Calculated properties

At the transition-state theory on optB88-vdW//r2SCAN+rVV10 level, (cyclopentadienyl)trimethoxohafnium adsorbed on a full inhibitor layer of (dimethylamino)trimethylsilane (bound by SiMe3(NMe2) + H* → SiC3H9* + C2H7N; 2.5 per nm²) on a-HfO<sub>2</sub> with a surface OH coverage of 6.7 per nm² (1.19 nm² surface unit cell) (remark: not checked against measurements; one patch of a glass that a learned potential made; with estimated vibrations) shows an Arrhenius activation energy E<sub>a</sub>,des for desorption of the intact molecule, T = 250 °C of 1.04 eV, a log10 of the rate constant for non-dissociative desorption in s⁻¹ at 150 °C of 5.9, a log10 of the rate constant for non-dissociative desorption in s⁻¹ at 250 °C of 8.3 and a log10 of the rate constant for non-dissociative desorption in s⁻¹ at 350 °C of 9.9.